First-principles data

[r2SCAN+D3(BJ)] GaAl2P3 (Cc): calculated band gap = 1.9 eV